Calculated properties

Crystal	Space group	System	Method	Frequency of the lowest Γ-point optical mode (negative values denote imaginary frequencies) [cm⁻¹]
Ta2VB2	P4/mbm, #127	-	DFT-HSE06	131.1
La4O	Pm-3m	-0.8% biaxial strain in the (110) plane	PET-OMat-S (machine-learned potential)	71.69